{"formula": "Zr2W2Mn3", "sg": "P6/mmm", "xc": "DFT-r2SCAN", "bulk elastic modulus [GPa]": 143}
{"formula": "Al8Cr2Mo", "sg": "#12", "case": "spin-unpolarized", "xc": "DFT-r2SCAN", "bulk elastic modulus [GPa]": 146}
{"formula": "Mn3Hf3C", "sg": "#227", "xc": "DFT-r2SCAN", "bulk elastic modulus [GPa]": 122}
{"formula": "AlSeF7", "sg": "#9", "xc": "DFT-r2SCAN", "bulk elastic modulus [GPa]": 15}
{"formula": "WTi3N4", "sg": "#221", "xc": "DFT-r2SCAN", "bulk elastic modulus [GPa]": 322}
{"formula": "RuPdO2", "sg": "#11", "xc": "DFT-r2SCAN", "bulk elastic modulus [GPa]": 185}
{"formula": "CaSr4O5", "sg": "#87", "xc": "DFT-r2SCAN", "bulk elastic modulus [GPa]": 97}
{"formula": "LiAlV2O4", "sg": "P2/m", "xc": "r²SCAN+U", "bulk elastic modulus [GPa]": 176}
{"formula": "Fe2Ca3Si4O14", "sg": "#15", "xc": "r²SCAN+U", "bulk elastic modulus [GPa]": 103}
{"formula": "Sn3Ca9O", "sg": "#164", "xc": "DFT-r2SCAN", "bulk elastic modulus [GPa]": 40}
{"formula": "MnCuLiGeO4", "sg": "#82", "xc": "r²SCAN+U", "bulk elastic modulus [GPa]": 99}
{"formula": "Mo2CrBO6", "sg": "#62", "xc": "r²SCAN+U", "bulk elastic modulus [GPa]": 195}
{"formula": "ReN", "sg": "#194", "xc": "DFT-r2SCAN", "bulk elastic modulus [GPa]": 395}
{"formula": "Al2PdFe", "sg": "#225", "xc": "DFT (LDA)", "bulk elastic modulus [GPa]": 182}
{"formula": "Pd14CoHf4Sc", "sg": "#83", "xc": "DFT-PBEsol", "bulk elastic modulus [GPa]": 197}
{"formula": "AgHFNO3", "sg": "#19", "xc": "DFT-r2SCAN", "bulk elastic modulus [GPa]": 29}